Computed values

## hexagonal Y5Ge3 (P63/mcm, #193), substitutional arsenic on the germanium site, 1 out of 12
DFT-r2SCAN results
unit-cell edge length a: 8.497 Å
c lattice constant: 6.416 Å
average distance from the impurity site to the 11 nearest atoms: 3.236 Å
ΔV/V (per-atom volumes): -0.391 %